{"formula": "Au9PdPt2", "sg": "P4/mmm, tetragonal", "case": "neutral platinum vacancy, 24-atom cell", "xc": "HSE06 hybrid DFT", "density of states N(E) averaged over approximately EF ± 0.4 eV [states/eV per atom]": 0.260}
{"formula": "Mg3Rh3Ge", "sg": "R-3m", "xc": "HSE06 hybrid DFT", "density of states N(E) averaged over approximately EF ± 0.4 eV [states/eV per atom]": 0.148}
{"formula": "HfY4N5", "sg": "I4/m, tetragonal", "case": "substitutional sulfur impurity at the nitrogen site (next to 2 Hf and 4 Y), 1 in 15", "xc": "r2SCAN meta-GGA", "density of states N(E) averaged over approximately EF ± 0.4 eV [states/eV per atom]": 0.164}
{"formula": "Sn7C", "sg": "P-43m, cubic", "xc": "DFT (PBEsol)", "density of states N(E) averaged over approximately EF ± 0.4 eV [states/eV per atom]": 0.380, "ΔH_mix from the Fd-3m end members Sn and C [meV atom⁻¹]": 396.5}
{"formula": "SnPt4Se10", "sg": "P-3m1", "case": "Ga substituting for Sn, 1 in 4", "xc": "HSE06+D3(BJ)", "density of states N(E) averaged over approximately EF ± 0.4 eV [states/eV per atom]": 0.085}
{"formula": "AuPd3Ca2", "sg": "R-3m, rhombohedral", "case": "neutral gold-on-palladium antisite defect, 24-atom cell", "xc": "r2SCAN meta-GGA", "density of states N(E) averaged over approximately EF ± 0.4 eV [states/eV per atom]": 0.383}
{"formula": "Hf15Te10Br2", "sg": "Cm", "case": "middle pair", "xc": "r2SCAN meta-GGA", "density of states N(E) averaged over approximately EF ± 0.4 eV [states/eV per atom]": 0.489}
{"formula": "Ti5Ta3C4", "sg": "R3m", "case": "neutral C vacancy (next to 2 Ta and 4 Ti), 24-atom cell", "xc": "TM", "density of states N(E) averaged over approximately EF ± 0.4 eV [states/eV per atom]": 0.679}
{"formula": "NiTe5", "sg": "P2/m, monoclinic", "xc": "r2SCAN meta-GGA", "density of states N(E) averaged over approximately EF ± 0.4 eV [states/eV per atom]": 0.435}
{"formula": "WRh3", "sg": "P63/mmc", "case": "Lu substituting for W, 1 in 6", "xc": "r2SCAN+SOC", "density of states N(E) averaged over approximately EF ± 0.4 eV [states/eV per atom]": 0.662}
{"formula": "Au3InGaSn", "sg": "P21/m", "xc": "HSEsol", "density of states N(E) averaged over approximately EF ± 0.4 eV [states/eV per atom]": 0.293}
{"formula": "AlGa3Ag4Ba2", "sg": "C222, orthorhombic", "case": "neutral silver vacancy (site 1 of 3), 30-atom cell", "xc": "r2SCAN meta-GGA", "density of states N(E) averaged over approximately EF ± 0.4 eV [states/eV per atom]": 0.563}
{"formula": "SnGe", "sg": "Cm, monoclinic", "case": "neutral lithium in an interstitial position, 36-atom cell", "xc": "DFT (PBEsol)", "density of states N(E) averaged over approximately EF ± 0.4 eV [states/eV per atom]": 0.160}
{"formula": "Hf2C", "sg": "Fd-3m, cubic", "xc": "r2SCAN+SOC", "density of states N(E) averaged over approximately EF ± 0.4 eV [states/eV per atom]": 0.373}
{"formula": "tricopper germanide (Cu3Ge)", "sg": "P63/mmc, hexagonal", "case": "neutral copper-on-germanium antisite defect, 24-atom cell", "xc": "optPBE-vdW", "density of states N(E) averaged over approximately EF ± 0.4 eV [states/eV per atom]": 0.308}
{"formula": "Zr6HfN7", "sg": "C2/m, monoclinic", "xc": "r2SCAN+D3(BJ)-ATM+SOC", "density of states N(E) averaged over approximately EF ± 0.4 eV [states/eV per atom]": 0.304}